Calculated properties

CCHCH2CCCHCHC adsorbed on O-precovered Rh(211) with 5.6 O atoms per nm², lateral cell area: 1.07 nm²; r2SCAN+rVV10//rev-vdW-DF2 (remark: the same calculation in rev-vdW-DF2 missed its lab check on clean surfaces; the surface itself rearranges; the layer rearranges into a higher form than its reference, and a lower one may exist; the search may have missed a lower arrangement of the layer; the slab's lower magnetic state isn't used); formation energy referenced to gas-phase CH4 and H2 9.56 eV; change in E_ads with respect to the pristine surface (positive = less strongly bound) 1.57 eV
Zr(cyclo[CCHCHCHCH])(CH3)2Cp adsorbed on Al-terminated D023-ZrAl3(110); optB88-vdW//rev-vdW-DF2 (remark: the same calculation in rev-vdW-DF2 missed its lab check); formation energy referenced to solid Zr and gas-phase CH4 and H2 9.75 eV
NH2NH adsorbed on Ru(10-15) precovered with 2.4 Me-amd per nm², 1.69 nm² cell, Me-amd: N,N'-dimethylacetamidinate; r2SCAN+rVV10//rev-vdW-DF2 (remark: the same calculation in rev-vdW-DF2 missed its lab check on clean surfaces); formation energy referenced to gas-phase NH3 and H2 0.64 eV
C interstitial near the SiO2/4H-SiC(1-100) interface, 5.1 Å into the amorphous SiO2 from interface 2, bonded to 1 O + 1 Si at charge +2, bonded to 1 O + 2 Si at charge -2, Fermi level at the VBM of 4H-SiC, against graphite; HISS (remark: one site in one model; includes a wider rearrangement of the stack; its depth differs with its charge; not checked against measurements); formation energy (q = -1) 8.17 eV; formation energy (q = -2) 13.30 eV